rock-salt KBr (space group Fm-3m); DFT (PBEsol); cell length a: 6.556 Å; mass density: 2.805 g/cm³; average nearest-neighbor distance ⟨d_NN⟩: 3.278 Å; smallest first-neighbour distance of potassium: 3.278 Å; longest K–neighbour distance in the first coordination sphere: 3.278 Å; vs experiment: a = 6.59 Å (rock salt, single crystal, X-ray diffraction), density = 2.75 g/cm³ (cubic, specific gravity)
trigonal Ta3VC2 (space group P3m1, no. 156); DFT (PBEsol); lowest Γ-point phonon frequency excluding acoustic modes (imaginary reported as negative): 73.88 cm⁻¹; e-ph resistivity at 300 K (I ∥ ab): 25.52 μΩ-cm; phonon resistivity ρ_ph parallel to c at T = 300 K: 24.59 μΩ-cm; electron-phonon coupling constant λ: 0.165; electron mean free path at 300 K: 13.69 nm